| crystal | method | net change in energy since the start [eV] |
|---|---|---|
| Si: the Si(001) surface with 2 Sn and 1 H added, structure 848a75 | PBEsol | 0.12 |